We ran transition-state theory on r2SCAN+rVV10 on an adsorbed Au monomer at a type-B step (triangular microfacet) on Ir(111) (remark: this method missed its lab check on barriers; the program warned about an electronic state) and found that its interlayer mass-transport rate per path, hopping mechanism, downward, at 25 °C is 3.5e+07 s⁻¹, its interlayer mass-transport rate per path, hopping mechanism, downward, at 100 °C is 2.8e+08 s⁻¹, its interlayer mass-transport rate per path, hopping mechanism, downward, at 250 °C is 3.1e+09 s⁻¹ and its interlayer mass-transport rate per path, hopping mechanism, downward, at 400 °C is 1.2e+10 s⁻¹.
When an isolated Rh adatom at the A-type step (square microfacet) of Re(0001) is calculated with transition-state theory on RPBE with r2SCAN+rVV10's prefactor (remark: the same calculation in r2SCAN+rVV10 missed its lab check on barriers), the interlayer mass-transport rate per path, hopping mechanism, downward, at 25 °C is 0.50 s⁻¹, the interlayer mass-transport rate per path, hopping mechanism, downward, at 100 °C is 190 s⁻¹, the interlayer mass-transport rate per path, hopping mechanism, downward, at 250 °C is 170000 s⁻¹ and the interlayer mass-transport rate per path, hopping mechanism, downward, at 400 °C is 7.2e+06 s⁻¹.
We ran transition-state theory on PBEsol on a single Mo adatom at a B step (with a triangular microfacet) of Pd(111) (remark: the same calculation in r2SCAN+rVV10 missed its lab check on barriers; the adatom is metastable, as it's lower once it enters or rearranges the surface; a lower route may have been missed; the program warned about an electronic state; functionals disagree on its spin) and found that its interlayer mass-transport rate per path, hopping mechanism, downward, at 25 °C is 7.6e-08 s⁻¹, its interlayer mass-transport rate per path, hopping mechanism, downward, at 100 °C is 0.00075 s⁻¹, its interlayer mass-transport rate per path, hopping mechanism, downward, at 250 °C is 27 s⁻¹ and its interlayer mass-transport rate per path, hopping mechanism, downward, at 400 °C is 9100 s⁻¹.
We ran transition-state theory on r2SCAN+rVV10 with PBEsol's prefactor on a single Ti atom adsorbed at a close-packed step of Ta(110) (remark: this method missed its lab check on barriers; functionals disagree on its spin; the slab's magnetism may be an artefact) and found that its interlayer mass-transport rate per path, hopping mechanism, downward, at 25 °C is 7.9e-11 s⁻¹, its interlayer mass-transport rate per path, hopping mechanism, downward, at 100 °C is 2.8e-06 s⁻¹, its interlayer mass-transport rate per path, hopping mechanism, downward, at 250 °C is 0.43 s⁻¹ and its interlayer mass-transport rate per path, hopping mechanism, downward, at 400 °C is 320 s⁻¹.